Computed values

Tb4N2Se3 (C2/m) | r²SCAN | conduction-band effective mass along b 0.39 m0 | effective mass of electrons at an angle of 18° to the crystallographic a axis 1.8 m0 | electron effective mass at 18° from c* 3.9 m0
lead formate (C2H2O4Pb) (P212121) | r2SCAN+rVV10 | electron m* (∥ c) 5.1 m0 | electron effective mass along a 9.0 m0 | conduction-band effective mass along b 12 m0
C17H13N3O (P-1) | r2SCAN+rVV10 | effective mass of electrons at an angle of 2° to the crystallographic a axis 3.7 m0 | effective electron mass at 6° to the c direction 14 m0
Br7ClTi3 (Cm) | r2SCAN+U+rVV10 | electron effective mass along a 1.6 m0 | conduction-band effective mass along b 8.1 m0
strontium zinc fluoride SrZnF4 (P21/c) | r²SCAN | conduction-band effective mass along b 0.54 m0 | electron effective mass at 2° from c* 0.55 m0 | effective mass of electrons at an angle of 2° to the crystallographic a axis 0.58 m0
InO3Sb (R-3) | r2SCAN+rVV10 | electron effective mass in the ab plane 1.1 m0 | electron m* (∥ c) 2.3 m0
CoCsO8Se2 (P-1) | r2SCAN+U | mn* at 18° to the bc-plane normal 2.9 m0 | electron effective mass at 18° from the b axis 7.7 m0
palladium zirconium sulfide PdZr2S4 (Cm) | r²SCAN | mn* at 2° to the bc-plane normal 0.70 m0 | conduction-band effective mass along b 0.86 m0 | effective electron mass at 2° to the c direction 1.3 m0
C14H16ClNO2 (P21) | r2SCAN+rVV10 | conduction-band effective mass along b 8.6 m0 | electron effective mass along a 14 m0 | conduction-band effective mass normal to the (001) plane 21 m0
C14H11N3S2 (P-1) | r2SCAN+rVV10 | electron effective mass at 9° from c* 2.0 m0 | electron effective mass at 11° from the b axis 8.1 m0 | mn* at 9° to the bc-plane normal 23 m0
cesium lanthanum nickel bromide CsLaNiBr6 (P312) | r2SCAN+U+rVV10 | electron effective mass in the ab plane 34 m0 | electron m* (∥ c) 27 m0
KNa2AsS4 (I-42m) | r2SCAN+rVV10 | electron effective mass in the ab plane 0.82 m0 | electron m* (∥ c) 0.65 m0
EuO8P2Sr2 (R-3m) | r²SCAN | electron effective mass in the ab plane 0.44 m0 | electron m* (∥ c) 0.60 m0
lithium thallium bromide Li2TlBr3 (P-4m2) | r2SCAN+rVV10 | electron effective mass in the ab plane 0.34 m0 | electron m* (∥ c) 0.68 m0
thulium cadmium indium chloride TmCdInCl6 (P-31c) | r2SCAN+rVV10 | electron effective mass in the ab plane 0.59 m0 | electron m* (∥ c) 1.2 m0
ISSc (Pmmn) | r2SCAN+rVV10 | conduction-band effective mass along b 0.97 m0 | electron effective mass along a 3.7 m0 | electron m* (∥ c) 4.9 m0